First-principles data

[DFT (PBE)] Cd5HgS2Se4 in P3m1, no. 156, +2.4% biaxial strain in the (0001) plane, other dimensions held: elastic strain energy = 10.28 meV atom⁻¹, ⟨σ∥⟩ (tension positive) = 2.291 GPa
[DFT (PBEsol)] MoSe2, sheet, +1.2% uniaxial strain in its plane, at right angles to a shortest lattice vector: CBM depth below vacuum = 3.86 eV